{"formula": "tetragonal LaCa2GeN(101)", "sg": "P4/mbm, no. 127", "xc": "DFT-r2SCAN", "E_vac − EF [eV]": 2.04}
{"formula": "Ba2BiF2", "sg": "I4/mmm", "case": "(100) surface", "xc": "r2SCAN+rVV10", "E_vac − EF [eV]": 2.39}
{"formula": "fluorite-type Ga2Pt(331)", "xc": "DFT-r2SCAN", "E_vac − EF [eV]": 4.58}
{"formula": "orthorhombic CoO2(121)", "sg": "Pbcn, no. 60", "xc": "DFT-r2SCAN", "E_vac − EF [eV]": 6.36}
{"formula": "FeRuSi4", "sg": "Cmce", "case": "(101) surface, no spin", "xc": "DFT-r2SCAN", "E_vac − EF [eV]": 4.85}
{"formula": "tetragonal PdCa2Na7(110)", "sg": "P4/nmm, no. 129", "xc": "DFT-r2SCAN", "E_vac − EF [eV]": 2.72}
{"formula": "WC-type RuB(11-22)", "xc": "DFT-r2SCAN", "E_vac − EF [eV]": 4.37}
{"formula": "hexagonal Co3Mn3Ge2P(10-11)", "sg": "P-62m, no. 189", "xc": "DFT-r2SCAN", "E_vac − EF [eV]": 4.26}